Q: What does PBEsol give for Li6SbAs [P4/mmm] (1 + 1 superlattice)?
A: The elastic Debye temperature θ_D is 411.0 K.

Q: What does PBEsol0+SOC give for SrCaSc2P2O2 [Pm]?
A: The volume is 22.0 A^3/atom.

Q: What does optB88-vdW give for Ta3WMo2 [P4/mmm]?
A: The ΔE_f is -0.16 eV atom⁻¹.

Task: estimate the HSE06 result for rhombohedral Al1 Ga2 O6 Sc1 [R-3].
Answer: theoretical min. direct gap 5.718 eV

Q: What does PET-MAD-S 1.6 (machine-learned potential) give for hexagonal As1 Be1 Cs1 [P-6m2]?
A: The lowest zone-center optical phonon frequency (negative if imaginary) is 70.67 cm-1.

Q: What does TPSS give for tetragonal Au1 Ti3 [P4/mmm]?
A: The electronic DOS in a window of about ±0.2 eV centered on the Fermi energy is 1.060 states/eV per atom and the average Fermi velocity is 1.933 10⁵ m/s.

Q: What does MACE-MPA-0 (machine-learned potential) give for Ba2ErBiO6 [Fm-3m] (remark: without LO-TO splitting)?
A: The maximum zone-center phonon frequency (no LO-TO splitting) is 695 cm-1.

Q: What does r²SCAN give for WC-type MoN [P-6m2] (+2.4% shear strain between [11-20] and [0001])?
A: The mean distance to the closest neighbouring atom is 2.157 Å, the distance from nitrogen to the closest atom in its first coordination shell is 2.157 Å and the longest N–neighbour distance in the first coordination sphere is 2.202 Å.

Q: What does LDA give for trigonal ordered Sn₀.₁₂₅Ge₀.₂₅Si₀.₆₂₅ [P3m1]?
A: The volume is 21.5 A^3/atom.

Q: What does r2SCAN+D3(BJ) give for Sn3S5Se [P31m] (+0.75% biaxial strain in the (0001) plane)?
A: The lattice parameter a is 6.432 Å, the c-axis lattice parameter is 5.980 Å, the mass density is 4.615 g cm⁻³, the mean distance to the closest neighbouring atom is 2.585 Å, the distance from tin to the closest atom in its first coordination shell is 2.570 Å and the longest Sn–neighbour distance in the first coordination sphere is 2.689 Å.

Q: What does r²SCAN give for orthorhombic C1 N2 Nb2 V1 [Amm2]?
A: The mass density is 7.433 g cm⁻³, the mean distance to the closest neighbouring atom is 2.162 Å, the lattice parameter a is 2.792 Å, the length of lattice vector b is 8.739 Å, the c-axis lattice parameter is 5.068 Å and the mean distance d_avg of the 6 nearest atoms from the V site is 2.141 Å.

Task: estimate the HSE06 result for rhombohedral Ca2 Cu3 Sb1 [R-3m] (in the Ca₂Pd₃Sb lattice).
Answer: theoretical VBM–CBM gap 0.00 eV

Q: What does PBEsol give for SrMn2F6 [P-31m] (remark: without LO-TO splitting)?
A: The maximum zone-center phonon frequency (no LO-TO splitting) is 414 cm-1.

Task: estimate the r²SCAN result for C40 CrSi₂ [P6₂22] (uniaxial [0001] strain of -1.2%).
Answer: average Poisson strain 0.270 %

Task: estimate the HSE06+D3(BJ) result for orthorhombic Mo1 S4 Zr1 [Pmmn] (uniaxial [100] strain of +2.4%).
Answer: E_strained − E_unstrained 5.686 meV/atom and σ (uniaxial, tension positive) 3.844 GPa

Task: estimate the PBEsol result for TaW3Mo4 [Pmmm] (+1.5% biaxial strain in the (100) plane, other dimensions held) (remark: without LO-TO splitting).
Answer: maximum zone-center phonon frequency (no LO-TO splitting) 249 cm-1

Experimentally, BeS (F-43m) at ambient pressure has a band gap of 5.5 eV.
Q: What does HSEsol give for wurtzite BeS (external pressure of 3 GPa)?
A: The theoretical VBM–CBM gap is 4.31 eV.

Task: estimate the HSE06 result for trigonal Al3 N1 P2 [P3m1] (external pressure of 5 GPa).
Answer: lattice parameter a 3.546 Å, c-axis lattice parameter 8.867 Å, mass density 2.698 g cm⁻³, mean distance to the closest neighbouring atom 2.101 Å, distance from phosphorus to the closest atom in its first coordination shell 2.250 Å and longest P–neighbour distance in the first coordination sphere 2.312 Å

Task: estimate the PBEsol result for orthorhombic Mo4 Nb1 W1 [Cmmm].
Answer: resistivity ρ at 300 K 5.3 uOhm cm

Task: estimate the SCAN result for tetragonal As1 B3 N2 [I-4m2] (uniaxial [110] strain of +2.25%, laterally clamped).
Answer: theoretical VBM–CBM gap 1.20 eV

Q: What does optB88-vdW give for triclinic Br1 Lu1 Mo1 O4 [P-1]?
A: The volume is 17.4 A^3/atom.

Q: What does PBEsol give for monoclinic ordered Sc₀.₂₅Ga₀.₂₅Al₀.₅N [P2/m]?
A: The orientationally averaged effective hole mass (harmonic average) is 0.512 m0, the Hill-averaged shear modulus G_H is 164.6 GPa, the aggregate Young's modulus Y (VRH) is 401.1 GPa, the Poisson's ratio (Hill) is 0.218 and the isotropic aggregate V_P is 9.556 km/s.

Q: What does r2SCAN+D3(BJ) give for N [C2221] (remark: doubtful: two programs disagree under rVV10)?
A: The volume is 21.5 A^3/atom.

Task: estimate the BLYP result for monoclinic K2 Pd1 S3 [C2/m] (remark: doubtful).
Answer: orientationally averaged effective hole mass (harmonic average) 1.316 m0